harmonic transition-state theory on optB88-vdW//rev-vdW-DF2 predicts that the reaction Al(CH3)3* → Al(CH3)2* + CH3* on Al-terminated RuAl(100) precovered with 2.5 (EtCp) per nm² (supercell area of 1.61 nm²) (remark: the same calculation in rev-vdW-DF2 missed its lab check on clean surfaces' barriers; the barrier may be far too high, as the path may not begin at the reactant's lowest pose; the saddle has no imaginary mode on a rigid slab; the layer rearranges into a higher form than its reference, and a lower one may exist; the search may have missed a lower arrangement of the layer) has a log10 of the forward rate constant in s⁻¹ (200 °C) of 0.0, a log10 of the forward rate constant in s⁻¹ (300 °C) of 1.7 and a log10 of the forward rate constant in s⁻¹ (400 °C) of 3.0.

transition-state theory on HSE06-D3(BJ)//r²SCAN+rVV10 gives the etch step H(g) → H (on the site's neighbour Ge), with the surface's Ge-Ge parted (the first reaction of H• near the Ge-Ge back bond of (*Ge)2(*GeBr)GeBr) on (100) germanium with a 2×1 dimer reconstruction and every dimer atom singly Br-terminated (cell area 1.28 nm²) (remark: this method missed its lab check on barriers; a lower path may exist; another bond may react more easily; semilocal DFT tends to lower or remove radicals' barriers; the saddle may be that of another motion) a log10 of the rate of crossing the barrier in s⁻¹ (from the gas at 1 Torr, per free site, 25 °C) of 4.6, a log10 of the rate of crossing the barrier in s⁻¹ (from the gas at 1 Torr, per free site, 250 °C) of 4.9 and a log10 of the rate of crossing the barrier in s⁻¹ (from the gas at 1 Torr, per free site, 600 °C) of 5.1.

PBEsol ΔSCF on r²SCAN+rVV10 geometries predicts that a C atom (in C4CrO4; bonded to O and Cr, and to Rh of the surface; C-O 1.17 Å, C-Cr 2.02 Å, C-surface Rh 2.03 Å) of reacted Cr(CO)6 (split into C4CrO4 (on Rh) and 2 × CO (on Rh)) on pristine rhodium (111) substrate (surface coverage 1.01 nm⁻²) (remark: not checked against measurements; other products may be lower) has a core-level C 1s binding-energy shift (relative to C bonded to O and Cr in gaseous Cr(CO)6, after adding the adsorbate-free surface's work function) of -3.10 eV.

r²SCAN molecular dynamics predicts that the recoil ejection of SiCl2 from the surface of reconstructed OH-terminated amorphous SiO2 surface with 4.1 HCl/nm² added (24.4 eV recoil of SiCl2 as a whole along the outward surface normal, 2 Si-O bonds to the surface, Si 2.29 Å below the highest atom, 1.45 nm² cell, 0 K, single trajectory, departing fragment = kicked atoms plus any ligands still attached, minus any atoms that broke away) (remark: a learned potential made the glass) has a magnetic moment within the departing fragment's atomic spheres (at 7.84 fs) of 0.00 μB, a magnetic moment within the departing fragment's atomic spheres (at 15.82 fs) of 0.00 μB, a magnetic moment within the departing fragment's atomic spheres (at 25.54 fs) of 0.00 μB, a magnetic moment within the departing fragment's atomic spheres (at 35.95 fs) of 0.00 μB, a magnetic moment within the departing fragment's atomic spheres (at 47.95 fs) of 0.10 μB and a magnetic moment within the departing fragment's atomic spheres (at 61.45 fs) of 1.30 μB.

HSE06 (partly with r²SCAN force constants) + T-matrix and Boltzmann transport gives manganese replacing indium (Mn_In) in indium arsenide (1 × 10^20 defects per cm^3, each with charge -1 and 5 unpaired electrons, no phonon scattering by free carriers) (remark: the same calculation in r2SCAN missed its lab check on dopants that give free carriers; the defect's scattering is probably a little low; leaves out scattering by the defect's spin or reorientation; the change in the bonds probably reaches beyond the atoms calculated) a lattice thermal conductivity at 200 K of 30.4 W/(m K), a lattice thermal conductivity at 400 K of 15.5 W/(m K) and a lattice thermal conductivity at 600 K of 9.98 W/(m K).

PBE0-D3(BJ)/SMD//B3LYP-D4 gives the aqueous cleavage of the Si-N bond of Si(SiH3)2(NH2)-NHSiH3 (a cluster model of silicon-rich nitride) by water (associative route in pure H₂O, 3 explicit waters in addition to the reactants) (remark: this method missed its lab check) a Gibbs energy of the product complex relative to the separated reactants (25 °C) of -22.2 kJ/mol.

PBEsol ΔSCF on r²SCAN+rVV10 geometries predicts that a surface Hf atom (bonded to 4 O and 2 F, and to Cl of the adsorbate; 1.0 Å below the adsorbate-free surface's top heavy atom) beside intact adsorbed ZrCl4 on fluorinated m-HfO2(001) with 7.6 bridging F/nm² (surface coverage 0.95 nm⁻²) (remark: its lab check passed, but had no case like this; one of several forms of this termination; the surface is metastable, as it has a lower form; its calibration, in a metal, may not carry over; less sure for a transition metal in a compound) has a core-level Hf 4f7/2 binding energy (from the vacuum level of the adsorbate-free surface, calibrated to one measured line) of 22.20 eV.

HSE06 predicts that calcium replacing hafnium (Ca_Hf) in ordered Hf0.5Zr0.5O2 (Cmmm) (remark: the host's gap may be too narrow) has a transition level above valence band (+1/-2) of 0.68 eV and a transition level below conduction band (+1/-2) of 4.68 eV.

PBEsol at r²SCAN's lattice gives a copper–lithium defect pair (Cu_Zn–Li_i) in zinc oxide (q = +1, point group C1) a bond length Li-O (the shortest at the defect) of 1.876 Å.

r2SCAN gives interstitial Ga in amorphous W64B20N16 (inserted into the largest voids, then relaxed, average over sites) (remark: a learned potential made the glass) a Bader charge of Ga (at rest) of 0.18 e, a Bader volume of Ga (at rest) of 12.2 Å³, a magnetic moment of Ga (at rest) of 0 μB and a distance from Ga to its nearest atom (at rest) of 2.11 Å.

r²SCAN+rVV10 gives one Xe atom in amorphous H12Si108 (a-Si:H, 10 at.% H) (at the migration bottleneck of one glass model, centred 1.38 Å from the nearest atom before gas insertion, tightest contact 2.67 Å from guest Xe to host Si) (remark: not checked against measurements; a learned potential made the glass; bonds of the glass change; what the saddle joins is unconfirmed; the barrier is only a lower bound for its path; another electronic state may be lower; a lower path may be missing) a barrier to permeation (highest point of the easiest path through the glass, relative to the free gas) of 6.34 eV, a barrier to diffusion (highest point of the easiest path through the glass, relative to the lowest site) of 5.92 eV and a zero-point correction to the barrier to permeation of 0.01 eV.

HSE06 on r²SCAN geometries gives an O atom (neighbours Ga at 1.83 Å (which has 4 O), Ga at 1.96 Å (4 O), In at 2.16 Å (4 O); 2.37 Å from the defect) at interstitial H (charge -1; as H on metal; nearest metals Ga at 1.7 Å, In at 1.9 Å, In at 2.3 Å, Zn at 3.2 Å and Ga at 3.5 Å) in amorphous In-Ga-Zn-O (In:Ga:Zn = 3:1:2) (remark: such values missed their lab check; a learned potential made the glass; usually not the lowest form at this charge) a quadrupole coupling C_Q of ¹⁷O of 4.78 MHz and a field-gradient asymmetry η of 0.33.

r2SCAN predicts that a molybdenum–oxygen defect pair (Mo_In–O_i) in c-indium oxide (charge +1, C1 symmetry, local vibrational mode: the 5th highest of 6, mostly of atoms other than the defect's O) (remark: its lab check passed, but had no case like this; may lie within the host's longitudinal optical band) has a harmonic wavenumber of 654 cm-1 and a harmonic wavenumber (¹⁸O in place of ¹⁶O at the defect's O) of 651 cm-1.

r2SCAN predicts that InP (space group F-43m) doped with 6.1×10²⁰ cm⁻³ As occupying 3.12% of the P sublattice (periodic dopant array, charge state q = 0, cell fixed to the undoped r2SCAN+rVV10 lattice, no SOC) (remark: not checked against measurements) has a shift of the valence band edge on doping (aligned at the host's cores) of 0.015 eV, a spectral weight kept by the valence band edge of 100 %, a share of the valence band edge on As of 3.0 %, a shift of the conduction band edge on doping (aligned at the host's cores) of 0.000 eV, a spectral weight kept by the conduction band edge of 100 % and a share of the conduction band edge on As of 1.2 %.

HSE06 gives a calcium–magnesium defect pair (Ca_Al–Mg_Al) in α-alumina (charge -1, spin 1/2, about C1 symmetry, nucleus: O with 4 Al at 1.86 to 1.98 Å, 4.93 Å from the atom with the most spin) an isotropic ¹⁷O hyperfine coupling a of -3.27 MHz, an axial ¹⁷O hyperfine coupling b (A∥ = a + 2b) of -3.28 MHz, a quadrupole coupling eQVzz/h of ¹⁷O of 2.31 MHz, a field-gradient asymmetry η of 0.57, a net spin on the atom (in its Voronoi cell) of 0.017 electrons and a net s spin on the atom (in its PAW sphere) of 0.001 electrons.

optB86b-vdW predicts that the PtSSe/SnS2 heterobilayer (PtSSe on top, ordered Se-Pt-S from the bottom) under interlayer sliding from AbC AbC to AbC BcA stacking (bottom-up stacking notation, uppercase anions, strained into a commensurate 1×1 cell) (remark: not checked against measurements; sensitive to the choice of valence shells) has an interlayer binding energy (in AbC BcA stacking) of 21.45 meV/Å², a sliding barrier (out of AbC BcA stacking) of 22.53 meV per unit cell, a sliding barrier per area (out of AbC BcA stacking) of 1.956 meV/Å², a sliding barrier (out of AbC AbC stacking) of 18.65 meV per unit cell and a peak interlayer shear stress (out of AbC BcA stacking) of 446 MPa.

RPBE on rescaled r²SCAN geometries predicts that Pt on one Ni site paired with C displaced from the center of a second, vacant Ni site in nickel monosilicide (Pnma) (MnP-type lattice, 96-site supercell, 3.28 Å apart on sites 2.65 Å apart, with 1 host neighbour(s) in common, C next to 4 Si and 1 Ni) (remark: not checked against measurements; may include binding to the vacancy beside C; the interaction reaches far, so further shells and periodic images may matter) has a binding energy (positive if they attract) of 0.260 eV.

optB88-vdW on rev-vdW-DF2 geometries predicts that an ordered monolayer of the amine C18H39N (R-NH2 → RNH2*, R = octadecyl) on clean rutile SnO2(110) (1-molecule cell, 2.33 molecules/nm²) (remark: this kind of calculation missed its lab check; sensitive to the slab's thickness; such changes were mostly too negative) has a change in work function on coating (the step in the vacuum level, with no band bending) of -2.19 eV.

LAK on r²SCAN geometries gives a Ga atom (bonded to 5 O; to 6 O without the defect; 3.79 Å from the defect) at an O vacancy holding one H (charge +1; as H on metal; the missing O was bonded to 1 In, 1 Ga and 1 Zn; nearest metals Ga at 1.9 Å, In at 2.2 Å, Zn at 2.2 Å, Ga at 3.4 Å and Ga at 3.6 Å) in amorphous In-Ga-Zn-O (In:Ga:Zn = 1:4:1) (remark: such values missed their lab check; a learned potential made the glass) a quadrupole coupling C_Q of ⁷¹Ga of -20.9 MHz.

optB88-vdW//rev-vdW-DF2 gives CH3 adsorbed on the Mo(110) surface precovered with 1.8 × 10^14 CH2CHCHCH2/cm² (supercell area of 1.12 nm²) (remark: the same calculation in rev-vdW-DF2 missed its lab check on clean surfaces; the layer has a lower arrangement that the search missed) an adsorption energy (negative if bound) of -2.52 eV and a change in adsorption energy from the clean surface (positive if weaker) of 0.06 eV.

PBEsol on HSE06 geometries predicts that a technetium-for-gallium substitution in monoclinic Ga₂O₃ (charge +1, spin 3/2, on the Ga site with 6 O at a mean 2.00 Å, about Cs symmetry, nucleus: Ga with 4 O at 1.82 to 1.86 Å, 3.38 Å from the atom with the most spin, mean of 2 alike, the higher in isotropic coupling's size of 2 such) has a quadrupole coupling eQVzz/h of ⁶⁹Ga of 16.8 MHz and a net spin on the atom (in its Voronoi cell) of 0.008 electrons.

r²SCAN on r²SCAN+rVV10 geometries gives the reaction Hf-N + HCl → Hf-Cl + H-N of one molecule with one Hf-N bond in glassy Hf2Si2O5N2 (for a single site chosen for its low-energy transition state, bond length 2.01 Å, the Hf under attack bound to 3 O and 2 N and the departing N to 4 Hf, Hf–N–Hf angles to the bond 96°, 103° and 151°) (remark: the same calculation in r2SCAN+rVV10 missed its lab check on reaction energies; a learned potential made the glass; other bonds change too; the search is unsure in glasses with a metal; the molecule falls apart with no barrier; the attacked bond doesn't fully break) a reaction energy (from the free gas and the empty glass, negative if favourable) of -0.86 eV.

RPBE//rev-vdW-DF2 predicts that SiH3Cl/CO-covered δ-Ni2Si(100) (b < a < c, Ni-terminated, 5.7 CO/nm²) (supercell area of 1.05 nm²) (remark: the same calculation in rev-vdW-DF2 missed its lab check on clean surfaces; the layer rearranges into a higher form than its reference, and a lower one may exist; it may split as it lands) has an adsorption energy (negative if bound) of -0.47 eV and a change in adsorption energy from the clean surface (positive if weaker) of 0.60 eV.

r2SCAN gives substitutional Ga on the Ta site in amorphous Ta4N (site-averaged) (remark: not checked against measurements; a learned potential made the glass) a substitution energy (against bulk Ga and bulk Ta) of 0.54 eV.

G0W0@ωB97X-D3(BJ)//ωB97X-D3(BJ) gives gaseous SiMe(OEt) (name: ethoxo(methyl)silicon) (remark: not checked against measurements) a binding energy of occupied level 11 (counted from the highest, with levels of like energy grouped) of 20.6 eV, a binding energy of occupied level 12 (counted from the highest, with levels of like energy grouped) of 22.4 eV, a binding energy of occupied level 13 (counted from the highest, with levels of like energy grouped) of 24.3 eV and a binding energy of occupied level 14 (counted from the highest, with levels of like energy grouped) of 31.1 eV.

r²SCAN+rVV10 gives a Nb atom (in Cl4Nb; bonded to 4 Cl, and to O and 2 Ir of the surface) of reacted NbCl5 (split into Cl4Nb (on Ir and O) and Cl (on Ir)) on (111) surface of iridium with 25% of its fcc hollows occupied by oxygen in a 2×2 superstructure (surface coverage 0.98 nm⁻²) (remark: other products may be lower) a shortest bond length Nb-Cl of 2.32 Å, a longest bond length Nb-Cl of 2.82 Å, a bond length Nb-O (to the surface) of 1.78 Å, a shortest bond length Nb-Ir (to the surface) of 2.61 Å, a longest bond length Nb-Ir (to the surface) of 3.18 Å and a height above the adsorbate-free surface's top heavy atom of 1.1 Å.

HSE06 gives (Ba, W) co-doped monoclinic ZrO2 (P21/c) with 3.12% Ba and 3.12% W on the cation sites (unstressed, disorder represented by a single Zr30BaWO64 quasirandom cell) (remark: not checked against measurements) a mean optical permittivity of 4.55.

HSE06 gives oxygen-vacancy-assisted migration of oxygen-site fluorine in magnesium oxide (path: the lowest for long-range travel, charge +3) (remark: the pair may not be bound; not checked against measurements) a lowest principal value of the saddle's elastic dipole less the ground state's orientation average (positive if it expands the crystal) of -1.8 eV, a middle principal value of the saddle's elastic dipole less the ground state's orientation average (positive if it expands the crystal) of 6.3 eV and a highest principal value of the saddle's elastic dipole less the ground state's orientation average (positive if it expands the crystal) of 13.8 eV.

ωB97X-D3(BJ) gives the product complex of the gas-phase abstraction TaCl5 + GeH3 → TaCl4 + GeH3Cl (doublet) a Ta-Cl distance (bond that the reaction breaks) of 2.69 Å, a Ta-Cl Mayer bond order (bond that the reaction breaks) of 0.35, a Ge-Cl distance (bond that the reaction forms) of 2.21 Å and a Ge-Cl Mayer bond order (bond that the reaction forms) of 0.82.

LAK on r²SCAN geometries predicts that an O atom (bonded to 1 In, 1 Ga and 1 Zn; 3.28 Å from the defect) at an O vacancy holding one H (charge -1; as H on metal; the missing O was bonded to 1 In and 3 Zn; nearest metals Zn at 1.7 Å, Zn at 1.9 Å, Zn at 2.0 Å, In at 2.4 Å and Zn at 3.6 Å) in amorphous In-Ga-Zn-O (In:Ga:Zn = 1:1:4) (remark: such values missed their lab check; a learned potential made the glass; it may ionize in a larger cell; metals trap two of the electrons, and in HSE06 such forms are almost never as stable as charge +1; includes a lasting rearrangement of the glass) has a quadrupole coupling C_Q of ¹⁷O of 3.69 MHz.

r2SCAN predicts that migration of the nitrogen interstitial in tungsten disilicide (I4/mmm) ((001) in-plane diffusion, highest-lying saddle configuration, nitrogen neighboured by 2 Si and 2 W) has a vibrational energy ħω of N in the fixed host (lower of two modes across the path) of 86 meV and a vibrational energy ħω of N in the fixed host (higher of two modes across the path) of 102 meV.

r2SCAN predicts that an O atom (bonded to 2 In and 1 Zn; 3.91 Å from the defect) at interstitial H (charge -1; as a hydroxyl; nearest metals Zn at 2.5 Å, In at 2.5 Å, Zn at 2.6 Å, In at 2.7 Å and Zn at 2.7 Å) in non-crystalline In-Zn oxide of metal composition In:Zn = 1:3 (remark: not checked against measurements; a learned potential made the glass; it may ionize in a larger cell; metals trap two of the electrons, and in HSE06 such forms are almost never as stable as charge +1; without the cell's charged background, about 0.2 eV higher per unit of positive charge; with the core hole its sign may differ) has an initial-state O 1s binding-energy shift (relative to its element's mean in the defect-free film) of -0.28 eV and an initial-state O 1s binding-energy shift (relative to the same atom without the defect) of 0.00 eV.